Calculated properties

Zn₂SbTi₃O₈ (R-3m) / GAM / near-Fermi-level density of states (DOS, window half-width ≈ 0.4 eV): 0.383 states/eV per atom
Ca2Cu6P5 (I4/mmm), -1.6% biaxial strain in the (001) plane / LDA / near-Fermi-level density of states (DOS, window half-width ≈ 0.4 eV): 0.215 states/eV per atom
BaGe₆ (Cmcm) / r2SCAN / near-Fermi-level density of states (DOS, window half-width ≈ 0.4 eV): 0.246 states/eV per atom
FePbGe (P4₂/mcm) / PBEsol / near-Fermi-level density of states (DOS, window half-width ≈ 0.4 eV): 0.705 states/eV per atom / near-E_F spin polarization: -28.28 % / largest single-site spin moment (m_max): 1.857 μB / relative energy vs. Ima2 ordering: 17.53 meV atom⁻¹
TaHf₇N₄ (P3m1), +1.6% biaxial strain in the (0001) plane / mBEEF / near-Fermi-level density of states (DOS, window half-width ≈ 0.4 eV): 0.541 states/eV per atom
Ag2InSbSe4 (F222) / LDA / near-Fermi-level density of states (DOS, window half-width ≈ 0.4 eV): 0.289 states/eV per atom
TiNb₁₅ (Pm-3m), +2.4% biaxial strain in the (110) plane / vdW-DF-cx / near-Fermi-level density of states (DOS, window half-width ≈ 0.4 eV): 1.426 states/eV per atom
URh₂Ge₂ (I4/mmm) / PBEsol+SOC / near-Fermi-level density of states (DOS, window half-width ≈ 0.4 eV): 1.372 states/eV per atom / largest single-site spin moment (m_max): 1.586 μB / maximum absolute local orbital moment: 2.647 μB
Ru₆Al₅Sn (Cmmm), on the lattice of Ru6Al5Ge / PBEsol / near-Fermi-level density of states (DOS, window half-width ≈ 0.4 eV): 0.671 states/eV per atom
HfCrAl₆ (P4/mmm), spins parallel / HSE06 / near-Fermi-level density of states (DOS, window half-width ≈ 0.4 eV): 0.253 states/eV per atom / near-E_F spin polarization: -26.17 % / largest single-site spin moment (m_max): 3.147 μB
V₄CoNi₃Si₄ (Pmm2), at 4 GPa / PBEsol / near-Fermi-level density of states (DOS, window half-width ≈ 0.4 eV): 0.646 states/eV per atom
WMo₃P₆Sb₂ (Cm) / HSE06 / near-Fermi-level density of states (DOS, window half-width ≈ 0.4 eV): 0.131 states/eV per atom